Computed values

| crystal | space group | method | calculated min. direct gap [eV] |
|---|---|---|---|
| AmAl$_2$AcO$_6$ | No. 138 | HSE06 | 2.80 |